DFT results

formula & symmetry & case & experimental value & theory & remark & result \\
\hline
KBi$_2$ScTiOs$_2$O$_{12}$ & R3 & - & - & HSE06 hybrid DFT & - & ΔE$_f$ -1.73 eV atom⁻¹ \\
NaBaAlO3 & C2/c & - & - & HSE06 hybrid DFT & - & calculated minimum direct energy gap 4.80 eV \\
orthorhombic silicon disulfide & - & (110) facet & - & r2SCAN meta-GGA & - & ionization potential 6.52 eV \\
YCuZrS$_4$ & Imma & - & - & r2SCAN meta-GGA & - & ΔE$_f$ -1.68 eV atom⁻¹ \\
Cd$_3$RhO$_6$ & R$\bar{3}$ & - & - & HSE06 hybrid DFT & - & calculated minimum direct energy gap 0.49 eV \\
YbS$_2$ & Pa$\bar{3}$ & - & - & HSE06 hybrid DFT & - & calculated E$_{gap}$ 1.77 eV \\
ReTiCa2O6 & P2_1/c & (111) surface plane & - & r2SCAN meta-GGA & may be polar & surface energy per unit area 1.56 J/m^2 \\
Ti2Co3CuIn2 & Pn-3m & - & - & r2SCAN meta-GGA & - & ΔE$_f$ -0.22 eV atom⁻¹ \\
Si$_3$O$_4$N$_2$H$_2$ & C2/c & - & - & r2SCAN+rVV10 & - & atomic volume 10.9 Å^3/atom \\
dichromium phosphide & Pnma & (210) facet & - & r2SCAN meta-GGA & - & surface energy per unit area 1.37 J/m^2 \\
Mo5P3 & P63/mcm & - & - & r2SCAN+rVV10 & - & ΔE$_f$ -0.36 eV atom⁻¹ \\
Mn3As4 & C2/m & - & - & r2SCAN meta-GGA & - & calculated E$_{gap}$ 0.00 eV \\
HgGa2S2 & P63/mmc & - & - & r2SCAN+rVV10 & - & atomic volume 23.5 Å^3/atom \\
TiCO$_3$ & P1 & - & - & r2SCAN+U+rVV10 & - & calculated E$_{gap}$ 0.00 eV \\
cubic hafnium(IV) nitride & - & - & density 13.06 g/cm³ (cubic (c-Hf3N4)) & r2SCAN meta-GGA & - & crystal density 13.02 g cm⁻³; signed distance to the hull of all other phases (positive above) 87 meV per atom; cohesion energy 7.25 eV atom⁻¹ \\
MnPd4H & Cmmm & - & - & r2SCAN meta-GGA & - & largest atom-resolved magnetic moment 4.24 μB; μ_0M_s 0.75 T; absolute value of the spin polarization at E$_F$ 46 %; energy advantage of parallel spin alignment over the best alternative arrangement 13 meV per magnetic atom \\